According to HSE06, the Rb₃AuSn₄ (100) surface [Pmmn] (10.6 Å film) has an ionisation energy of 3.2 eV. According to r2SCAN, the calcium hexafluorotitanate (001) surface [Fm3̄m] (4.1 Å film) has an ionisation energy of 9.4 eV. At the LDA level, a slab cut parallel to the (110) plane of Ga₂NP (about 9 Å thick (on the ordered crystal's own axes), with Sb for the outermost P) shows an ionisation energy of 5.4 eV. At the HSEsol level, a neutral Pb-on-Sn antisite in a sheet of PbSnSe2 (36-atom cell) (remark: doubtful) shows an ionisation energy of 6.1 eV. According to HSE06, the (001) surface of Li2O [P42/mnm] (12.2 Å film) has an ionisation energy of 5.8 eV. At the HISS level, the (100) surface of NaLi2CrO4 [I-42m] (10.0 Å film) (remark: doubtful: this k-mesh is coarse for a metal) shows an ionisation energy of 7.4 eV. According to HSE06+D3(BJ), a freestanding sheet of AgP₂VS₆ [P2/c] (2 layers) (remark: not the ground state) has an ionisation energy of 6.7 eV. At the HISS level, the NaLiZnO₂ (100) surface [C2/m] (21.1 Å film) shows an ionisation energy of 5.6 eV.